Calculated properties

r2SCAN+U predicts that a Sr2NiTeO6(111) slab (Fm-3m, #225) (a half-occupied layer of Ni termination above SrO3) has a sphere-integrated magnetisation of the outermost nickel atoms of 1.51 μB.

DFT (r2SCAN) gives a La2AgF8(010) slab (C2/m, #12) (F termination above La) a sphere-integrated magnetisation of the outermost silver atoms of 0.57 μB.

r2SCAN+U gives the (001) surface of Sr2FeUO6 (P21/c) (ending in half a plane of Sr2O2 over 2 O) a sphere-integrated magnetisation of the outermost iron atoms of 3.34 μB.

r2SCAN+U+rVV10 predicts that a CrF5(100) slab (Pbcm, #57) (F termination above F and Cr) has a sphere-integrated magnetisation of the outermost chromium atoms of 0.83 μB.

DFT (r2SCAN) gives a ScTi2Ga4(100) slab (I4/mmm, #139) (2 Ga termination above ScTi2) a sphere-integrated magnetisation of the outermost titanium atoms of 0.41 μB.

DFT (r2SCAN) predicts that a L12 TiCo3(110) slab (a half-occupied layer of Co termination above TiCo) has a sphere-integrated magnetisation of the outermost cobalt atoms of 1.82 μB and a sphere-integrated magnetisation of the outermost titanium atoms of 0.75 μB.

DFT (r2SCAN) gives a Sc3FeSi3(20-1) slab (C2/m, #12) (Sc termination above Sc2Si) a sphere-integrated magnetisation of the outermost iron atoms of 1.73 μB.

r2SCAN+U+rVV10 gives a MnInF3(001) slab (P-1, #2) (In termination above F) a sphere-integrated magnetisation of the outermost manganese atoms of 4.14 μB.